{"formula": "nitrogen–iridium neutral-atom pair in isolation", "case": "lowest state found, referenced to the free atoms", "xc": "scalar-relativistic ωB97M-V", "remark": "not checked against measurements", "interaction energy (0.5 Å apart) [eV]": 812.0, "interaction energy (0.6 Å apart) [eV]": 445.6, "interaction energy (0.7 Å apart) [eV]": 245.1}
{"formula": "Al8Mo3", "sg": "C2/m", "case": "Mo on Al's site paired with one Al vacancy, cell with β = 101°", "xc": "r²SCAN", "remark": "not checked against measurements; a lower path may exist; uses lower magnetic states in which it wasn't relaxed", "migration volume (along a) [Å³]": 3.8, "Vineyard attempt frequency (along a) [THz]": 450, "magnitude of the saddle's imaginary frequency (along a) [THz]": 4.0}
{"formula": "amorphous InGaZnO4 with a low mass density of 5.53 g cm⁻³", "case": "O atom (neighbours Ga at 1.89 Å (which has 5 O), Zn at 1.94 Å (4 O), Zn at 1.95 Å (4 O); 2.92 Å from the defect) at interstitial H (charge -1; as H on metal; nearest metals Zn at 1.6 Å, Zn at 1.7 Å, In at 2.3 Å, Ga at 3.3 Å and Zn at 3.5 Å)", "xc": "r²SCAN ΔSCF", "remark": "not checked against measurements; a learned potential made the glass; usually not the lowest form at this charge; without the cell's charged background, about 0.2 eV higher per unit of positive charge", "core-level O 1s binding-energy shift (relative to its element's mean in the defect-free film) [eV]": -0.38}
{"formula": "Rh 3-atom cluster on dimerized Si(100)-(2×1) carrying a single Cl on every dimer atom", "case": "most stable structure found, including reactions with the surface", "xc": "rev-vdW-DF2", "remark": "the same calculation in r2SCAN+rVV10 missed its lab check; an atom lies within the surface; it reacts with the surface, and a lower structure may well be missing", "binding energy per atom against isolated adatoms (positive if bound) [eV]": 0.58, "energy per atom relative to the bulk metal [eV]": 0.33, "binding energy per atom against free atoms (positive if bound) [eV]": 5.79}
{"formula": "splitting of Co(CH2CHCH2)(CO)2* into Co(CO)2* + CH2CHCH2* on the mixed aluminum/cobalt-terminated CoAl(110) surface", "xc": "optB88-vdW//rev-vdW-DF2", "remark": "the same calculation in rev-vdW-DF2 missed its lab check; no saddle was found on the path", "energy of the proposed path's top above the adsorbed reactant [eV]": 0.84}
{"formula": "reaction AsF2Cl(g) + e⁻ → AsF2⁻(g) + Cl(g)", "xc": "r²SCAN-D4//ωB97X-D3(BJ)", "remark": "not checked against measurements", "thermochemical threshold energy at 0 K [eV]": 2.50}
{"formula": "the gas-phase dissociative ionization e⁻ + MoClBr → MoBr + Cl⁺ + 2 e⁻", "xc": "CCSD(T)//ωB97X-D3(BJ)", "remark": "not checked against measurements", "thermochemical threshold energy at 0 K [eV]": 16.78}
{"formula": "Si0.5Ge0.5(100), with OH on each dimer's Si and H on its Ge, on alternate sides of the row", "case": "reaction O-H* + SiMe3(NMe2) → O-SiMe3* + HNMe2 (SiMe3(NMe2) = (dimethylamino)trimethylsilane), slab cell with a surface area of 1.22 nm²", "xc": "HSE06-D3(BJ)//r²SCAN+rVV10", "remark": "r2SCAN+rVV10 missed its lab check on barriers; one random arrangement of the alloy", "activation barrier (from the adsorbed state) [eV]": 0.53, "transition-state energy (relative to the separated reactants) [eV]": -0.37}
{"formula": "hexagonal SrNi2Ge", "sg": "P63/mmc", "xc": "r²SCAN", "remark": "not checked against measurements", "squared Drude plasma energy (along a) [eV²]": 42.0, "squared Drude plasma energy (along c) [eV²]": 2.68}
{"formula": "bare Ag(111)", "case": "ordered monolayer of the thiol C6H5F9S (R-SH → RS* + ½ H2, R = 1H,1H,2H,2H-perfluorohexyl), 3.47 molecules per nm², 1 per cell", "xc": "r²SCAN+rVV10 on rev-vdW-DF2 geometries", "remark": "this kind of calculation missed its lab check; without the metal adatoms that real thiolates bind; such changes were mostly too negative", "change in work function on coating [eV]": 1.05}
{"formula": "fluorite CaF2", "case": "vanadium dopant on a calcium site", "xc": "r²SCAN with HSE06 band edges", "remark": "less sure for a partly filled d or f shell; a charge may not be stable; the host's gap may be too narrow; this method missed its lab check", "transition level above valence band (-1/-2) [eV]": 9.36, "transition level below conduction band (-1/-2) [eV]": 0.09}
{"formula": "the gas-phase reaction WCl5(OH) → WCl5 + OH", "xc": "a collision-limit estimate on ωB97M-V//PBE0-D3(BJ)", "remark": "not checked against measurements; spin-orbit coupling is treated only roughly", "log10 of an upper bound on the high-pressure rate constant in s⁻¹ (200 °C)": -10.9, "log10 of an upper bound on the high-pressure rate constant in s⁻¹ (300 °C)": -6.0, "log10 of an upper bound on the high-pressure rate constant in s⁻¹ (400 °C)": -2.5}
{"formula": "the gas-phase dissociative ionization e⁻ + GaMe(OSiH3) → GaMe + SiH3O⁺ (rearranged) + 2 e⁻", "xc": "ωB97M-V//ωB97X-D3(BJ)", "remark": "not checked against measurements", "thermochemical threshold energy at 0 K [eV]": 9.19}
{"formula": "PhSH adsorbed on hydroxylated monoclinic HfO2(-111), with 2.3 terminal OH and 2.3 bridging OH per nm²", "case": "coverage 0.76 per nm², intact", "xc": "RPBE-D3//r²SCAN+rVV10", "remark": "not checked against measurements", "adsorption energy (negative if bound) [eV]": -1.16}
{"formula": "GaMe3 adsorbed on bare bixbyite In2O3(111)", "case": "coverage 0.56 per nm², reacted: split into GaC2H6 (on O) and CH3 (on O), 1 Ga-C bond opened", "xc": "r²SCAN+rVV10", "remark": "not checked against measurements; electrons probably enter the slab's conduction band, so it's sensitive to the cell and method; other products may be lower", "reactive adsorption energy from the gas (negative if exothermic) [eV]": -2.08}
{"formula": "CO on tetragonal WSi2(112) with Si termination", "xc": "optB88-vdW//rev-vdW-DF2", "remark": "the same calculation in rev-vdW-DF2 missed its lab check", "adsorption energy (negative if bound) [eV]": -0.82, "formation energy (against CH4(g), H2O(g) and H2(g)) [eV]": 1.81}
{"formula": "the gas-phase dissociation ReOF5⁻ → ReOF4⁻ + F", "xc": "ωB97M-V//ωB97X-D3(BJ)", "remark": "not checked against measurements; far from the other functionals", "dissociation energy at 0 K [eV]": 4.32}
{"formula": "amorphous indium gallium zinc oxide with an atomic ratio of In:Ga:Zn = 2:1:1", "case": "Ga atom (bonded to 4 O at 1.80 to 1.86 Å), defect-free, melt-quenched sample 1", "xc": "LAK on r²SCAN geometries", "remark": "such values missed their lab check; a learned potential made the glass; the sign means little, as η is near 1", "quadrupole coupling C_Q of ⁷¹Ga [MHz]": 14.4}
{"formula": "dissociation of adsorbed Al(C2H5)3Cl into adsorbed Al(C2H5)3 and Cl on the Al/Ni-terminated NiAl(110) surface", "xc": "harmonic transition-state theory on RPBE//rev-vdW-DF2", "remark": "only an estimate, as no saddle converged", "log10 of the forward rate constant in s⁻¹ (200 °C)": 9.3, "log10 of the forward rate constant in s⁻¹ (300 °C)": 10.1, "log10 of the forward rate constant in s⁻¹ (400 °C)": 10.6, "log10 of the backward rate constant in s⁻¹ (300 °C, per site at unit coverages)": 11.1}
{"formula": "non-crystalline AlN", "case": "reaction Al-N + H2O → Al-OH + H-N of one molecule with one Al-N bond, at one 1.86 Å bond picked for a low product, with the attacked Al bonded to 4 N, and the leaving N to 4 Al at angles of 94°, 101° and 139° to the bond", "xc": "r²SCAN+rVV10", "remark": "this method missed its lab check on reaction energies; a learned potential made the glass; other bonds change too; the search is unsure in glasses with a metal; the molecule falls apart with no barrier; the attacked bond doesn't fully break", "free energy of reaction (each gas at 1 bar, 25 °C) [eV]": -1.69, "free energy of reaction (each gas at 1 bar, 400 °C) [eV]": -1.00, "free energy of reaction (each gas at 1 bar, 900 °C) [eV]": -0.10}
{"formula": "near-interface H interstitial at coherently strained Al0.25Ga0.75N on GaN(0001)", "case": "5.2 Å into the Al0.25Ga0.75N from interface 2, the N face, (000-1), of GaN against Al0.25Ga0.75N, bonded to 1 Ga + 1 N at charge +1, bonded to 3 Ga at charge -1", "xc": "HISS", "remark": "one site in one model; the same calculation in HSE06 missed its lab check", "transition level above valence band of GaN (+1/-1) [eV]": 3.22}
{"formula": "Cl2 on am-Al2O3 with a surface OH concentration of 7.2×10¹⁴ cm⁻²", "case": "coverage 0.90 × 10¹⁴ cm⁻², molecular state", "xc": "r²SCAN+rVV10", "remark": "one small patch, and a learned potential made the glass; the surface is metastable, as it has a lower form", "net Bader charge on the adsorbate [e]": -0.14, "vacuum level shift on adsorption [eV]": 0.15}
{"formula": "α-cristobalite SiO2(101) with 4.9 single silanols per nm²", "case": "N atom (in C4H13HfN2O; bonded to 2 C and Hf; one of 2 alike) of the adsorbed product of the step O-Hf(C5H5)(NMe2)2* + H2O → O-Hf(NMe2)2(OH)* + CpH (earlier: HfCp(NMe2)3 binds at O-H and loses NMe2 as HNMe2), coverage 0.61 per nm²", "xc": "r²SCAN ΔSCF on r²SCAN+rVV10 geometries", "remark": "not checked against measurements; the product may have lower forms", "core-level N 1s binding-energy shift (relative to N bonded to 2 C and Hf in gaseous HfCp(NMe2)3) [eV]": 0.58, "initial-state part of the N 1s shift (relative to N bonded to 2 C and Hf in gaseous HfCp(NMe2)3) [eV]": 0.94, "final-state (screening) part of the N 1s shift (relative to N bonded to 2 C and Hf in gaseous HfCp(NMe2)3) [eV]": -0.36}
{"formula": "clean Pt(111) vs. amorphous SiO2 with 4.1 OH/nm²", "case": "initial uptake of tricarbonyl(trimethylenemethane)ruthenium with no inhibitor, precursor pressure of 10 Pa", "xc": "transition-state theory on optB88-vdW//r²SCAN+rVV10 (no better than guessing on published processes)", "remark": "r2SCAN+rVV10 missed its lab check on sticking probabilities; first steps on ideal surfaces, not a film's selectivity; one patch of a glass that a learned potential made; the reference surface relaxed to a lower form; the slab has a lower form; this approach missed its lab check on selectivity; uptake on Pt(111) may be too high", "log10 of the uptake rate on Pt(111) over that on SiO2 (150 °C)": 4.6}
{"formula": "single Rh adatom on bare CoSi2(111), ending in a Si-Co-Si trilayer", "xc": "rev-vdW-DF2", "remark": "the same calculation in r2SCAN+rVV10 missed its lab check on metal adatoms", "adsorption energy from the free atom (negative if bound) [eV]": -6.762}
{"formula": "MeSO3H adsorbed on hydroxylated anatase TiO2(001), with 4.7 terminal OH per nm²", "case": "coverage 0.78 × 10¹⁴ cm⁻², molecular state", "xc": "rev-vdW-DF2//r²SCAN+rVV10", "remark": "not checked against measurements; the real surface's reconstruction is left out; at best metastable, as a reacted form is lower in r2SCAN+rVV10", "adsorption energy (negative if bound) [eV]": -0.94}
{"formula": "an O vacancy in a stack of monoclinic HfO2(001) between TaC(001) electrodes", "case": "6.3 Å from the electrode's outer plane at interface 1, in the monoclinic HfO2, at a site bonded to 3 Hf, 7.5×10¹³ per cm²", "xc": "HSE", "remark": "one site in one model; not checked against measurements", "formation energy at the electrode's Fermi level (against O2 molecules) [eV]": 6.18, "scavenging energy to move this site's O into the electrode (negative if favourable) (between the electrode's inner atoms) [eV]": 7.67, "scavenging energy to move this site's O into the electrode (negative if favourable) (in a vacancy of C that the electrode already has) [eV]": 3.89, "energy to move this site's O to the nearer interface (negative if favourable) [eV]": 2.57}
{"formula": "acetic acid adsorbed on bare bixbyite Y2O3(111)", "case": "coverage 0.52 per nm², reacted: split into C2H3O2 (on Y) and H (on O), 1 O-H bond opened", "xc": "RPBE-D3//r²SCAN+rVV10", "remark": "other products may be lower", "reactive adsorption energy from the gas (negative if exothermic) [eV]": -2.90}
{"formula": "one H2 molecule on free-standing monolayer 1H-MoS2 with two S vacancies, one in each face and as close as they can be", "case": "dissociated and chemisorbed", "xc": "HSE06-D3(BJ) on r²SCAN+rVV10 geometries", "remark": "one such state, which may not be the lowest", "computed gap between the filled and empty levels at Γ (in a periodic sheet of 79 atoms) [eV]": 1.15}
{"formula": "polar orthorhombic (Pca21) Hf0.5Zr0.5O2 with Ni on 9.38% of the cation sites and compensating vacancies on 4.69% of the O sites", "case": "stress-free, one quasi-random Zr15Hf14Ni3O61 cell", "xc": "r²SCAN+rVV10", "effective coordination number of Ni": 4.9, "mean bond length of Ni [Å]": 2.052, "effective coordination number of Hf": 6.4, "mean bond length of Hf [Å]": 2.114, "effective coordination number of Zr": 6.6, "mean bond length of Zr [Å]": 2.139}
{"formula": "bare TiN(100) versus amorphous SiO2 with 4.1 OH per nm²", "case": "initial uptake of WF6 after the inhibitor (dimethylamino)trimethylsilane (100 Pa; a layer with a one-molecule gap in each cell wherever it stays), precursor at 10 Pa", "xc": "transition-state theory on rev-vdW-DF2//r²SCAN+rVV10 (no better than guessing on published processes)", "remark": "this method missed its lab check on sticking probabilities; first steps on ideal surfaces, not a film's selectivity; one patch of a glass that a learned potential made; the limits are for a further step that takes 1 s or no time; the slab has a lower form; this approach missed its lab check on selectivity", "lower limit of log10 of the uptake rate on TiN(100) over that on SiO2 (250 °C)": 10.0, "upper limit of log10 of the uptake rate on TiN(100) over that on SiO2 (250 °C)": 12.1}
{"formula": "Zr substituting for W in free-standing monolayer 2H-WSe2", "xc": "dielectric-dependent range-separated hybrid r²SCAN", "remark": "such values missed their lab check", "transition level above valence band (+1/0) [eV]": 0.19, "transition level below conduction band (+1/0) [eV]": 2.39, "transition level relative to the vacuum level (+1/0) [eV]": -5.58, "transition level above valence band (0/-1) [eV]": 0.98, "transition level below conduction band (0/-1) [eV]": 1.59, "transition level relative to the vacuum level (0/-1) [eV]": -4.78}